crystal	system	method	remark	result
a-Si3N4 with 4.3 NH2/nm² and 4.3 NH/nm²	HfCl4 adsorbed on a full inhibitor layer of benzoic acid (bound by PhCOOH + NH2* → C7H5O2* + NH3; 4.3 per nm²), less one molecule per cell,, 1.16 nm² cell, gas at 10 Pa	transition-state theory on r2SCAN+rVV10	not checked against measurements; one patch of a glass that a learned potential made; the slab has a lower form; with estimated vibrations	log10(equilibrium coverage) of the molecularly adsorbed species at 250 °C, as a fraction of sites and with reactions neglected -7.6
amorphous Al2O3 film surface with an areal OH density of 7.2/nm²	MoO2Cl2 adsorbed on a full inhibitor layer of butylphosphonic acid (bound by BuPO3H2 + OH* → PC4H10O3* + H2O; 5.4 per nm²), 1.11 nm² cell, gas at 10 Pa	transition-state theory on r2SCAN+rVV10	not checked against measurements; one patch of a glass that a learned potential made; the reference layer relaxed to a lower form; the slab has a lower form; with estimated vibrations	log10(equilibrium coverage) of the molecularly adsorbed species at 400 °C, as a fraction of sites and with reactions neglected -10.0
a-MoO3 with 4.1 OH/nm² (Mo native oxide model)	tricarbonyl(trimethylenemethane)ruthenium adsorbed on a full inhibitor layer of 3-hexyne (bound by hexyne + H* → C6H11*; 2.7 per nm²), less one molecule per cell,, 1.46 nm² cell, gas at 10 Pa	transition-state theory on rev-vdW-DF2//r2SCAN+rVV10	not checked against measurements; one patch of a glass that a learned potential made; with estimated vibrations	log10(equilibrium coverage) of the molecularly adsorbed species at 250 °C, as a fraction of sites and with reactions neglected -7.6
clean Ru(0001) surface	HfCl4 adsorbed on a full inhibitor layer of 1,3-dimethylimidazol-2-ylidene (bound by IMe → C5H7N2* + ½ H2; 3.8 per nm²), 1.57 nm² cell, gas at 10 Pa	transition-state theory on r2SCAN+rVV10	not checked against measurements; with estimated vibrations	log10(equilibrium coverage) of the molecularly adsorbed species at 250 °C, as a fraction of sites and with reactions neglected -8.5
amorphous SiO2 film surface with an areal OH density of 4.1/nm²	tricarbonyl(trimethylenemethane)ruthenium adsorbed on a full inhibitor layer of 2,2,6,6-tetramethyl-3,5-heptanedione (enol) (bound by Hthd + OH* → C11H19O2* + H2O; 1.4 per nm²), 1.45 nm² cell, gas at 10 Pa	transition-state theory on optB88-vdW//r2SCAN+rVV10	not checked against measurements; one patch of a glass that a learned potential made; the reference layer relaxed to a lower form; the slab has a lower form; with estimated vibrations	log10(equilibrium coverage) of the molecularly adsorbed species at 250 °C, as a fraction of sites and with reactions neglected -7.2
amorphous TiO2 film surface with an areal OH density of 4.1/nm²	bis(ethylcyclopentadienyl)ruthenium adsorbed on a full inhibitor layer of butanethiol (bound by BuSH + OH* → C4H9S* + H2O; 2.7 per nm²), less one molecule per cell,, 1.46 nm² cell, gas at 10 Pa	transition-state theory on optB88-vdW//r2SCAN+rVV10	not checked against measurements; one patch of a glass that a learned potential made; with estimated vibrations	log10(equilibrium coverage) of the molecularly adsorbed species at 250 °C, as a fraction of sites and with reactions neglected -4.7
bare Cu(111)	bis(ethylcyclopentadienyl)ruthenium adsorbed on a full inhibitor layer of ethanol (bound by EtOH → C2H5O* + ½ H2; 4.7 per nm²), 1.48 nm² cell, gas at 10 Pa	transition-state theory on rev-vdW-DF2//r2SCAN+rVV10	not checked against measurements; with estimated vibrations	log10(equilibrium coverage) of the molecularly adsorbed species at 250 °C, as a fraction of sites and with reactions neglected -10.3
hydroxylated m-ZrO2(-111) surface (4.5 bridging OH/nm²)	bis(ethylcyclopentadienyl)ruthenium adsorbed on a full inhibitor layer of (dimethylamino)trimethylsilane (bound by SiMe3(NMe2) + H* → SiC3H9* + C2H7N; 3.0 per nm²), 1.33 nm² cell, gas at 10 Pa	transition-state theory on r2SCAN+rVV10	not checked against measurements; with estimated vibrations	log10(equilibrium coverage) of the molecularly adsorbed species at 250 °C, as a fraction of sites and with reactions neglected -9.5
pristine (100) surface of TiN	MoOCl4 adsorbed on a full inhibitor layer of pyridine (bound by pyridine → C5H4N* + ½ H2; 4.5 per nm²), less one molecule per cell,, 1.78 nm² cell, gas at 10 Pa	transition-state theory on optB88-vdW//r2SCAN+rVV10	not checked against measurements; with estimated vibrations	log10(equilibrium coverage) of the molecularly adsorbed species at 400 °C, as a fraction of sites and with reactions neglected 0.0
clean W(110) surface	isopropoxodimethylaluminium adsorbed on a full inhibitor layer of acetic acid (bound by AcOH → C2H3O2* + ½ H2; 7.4 per nm²), less one molecule per cell,, 1.48 nm² cell, gas at 10 Pa	transition-state theory on rev-vdW-DF2//r2SCAN+rVV10	not checked against measurements; a better pose may have been missed; the adsorbed precursor has a lower state, perhaps behind a barrier; with estimated vibrations	log10(equilibrium coverage) of the molecularly adsorbed species at 250 °C, as a fraction of sites and with reactions neglected -10.8
amorphous Ta2O5 film surface with an areal OH density of 4.7/nm²	tetrakis(dimethylamido)hafnium adsorbed on a full inhibitor layer of ethanol (bound by EtOH + OH* → C2H5O* + H2O; 4.7 per nm²), 1.27 nm² cell, gas at 10 Pa	transition-state theory on r2SCAN+rVV10	not checked against measurements; one patch of a glass that a learned potential made; the slab has a lower form; with estimated vibrations	log10(equilibrium coverage) of the molecularly adsorbed species at 250 °C, as a fraction of sites and with reactions neglected -8.6
amorphous HfO2 with 6.7 OH per nm²	bis(ethylcyclopentadienyl)ruthenium adsorbed on a full inhibitor layer of acetic acid (bound by AcOH + OH* → C2H3O2* + H2O; 6.7 per nm²), 1.19 nm² cell, gas at 10 Pa	transition-state theory on r2SCAN+rVV10	not checked against measurements; one patch of a glass that a learned potential made; with estimated vibrations	log10(equilibrium coverage) of the molecularly adsorbed species at 250 °C, as a fraction of sites and with reactions neglected -7.9
clean Mo(110) surface	Mo(CO)6 adsorbed on a full inhibitor layer of 1-hexyne (bound by BuCCH → C6H9* + ½ H2; 5.9 per nm²), less one molecule per cell,, 1.54 nm² cell, gas at 10 Pa	transition-state theory on rev-vdW-DF2//r2SCAN+rVV10	not checked against measurements; with estimated vibrations	log10(equilibrium coverage) of the molecularly adsorbed species at 250 °C, as a fraction of sites and with reactions neglected -10.0